NaLi3Nb8O22 (P1) by r²SCANh => average volume per atom 12.1 Å³/atom